[r2SCAN ΔSCF] Ru(0001)/a-HfO2/Ru(0001), Ru atom (bonded to 12 Ru at 2.64 to 2.71 Å; 4.2 Å into the electrode from the electrode's outer plane) in a stack (remark: atoms' shifts narrowly missed their lab check; one small model of the interface; the stack has a lower, rebuilt form): Ru 3d core-level shift relative to the free RuO4 molecule (solid BE from EF, molecular BE from E_vac) = -15.14 eV, Ru 3d BE shift vs. the electrode-interior average = 0.00 eV